Computed values

Crystal, Symmetry, Theory, Refractive index at long wavelengths, Electronic permittivity, Refractive index at 589 nm, Birefringence at long wavelengths, Birefringence at 589 nm, Abbe number
rhombohedral Ba3LaInO6, "R-3c, #167", r²SCAN shifted to the HSE06 gap, 1.98, 3.92, 2.02, 0.046, 0.049, 33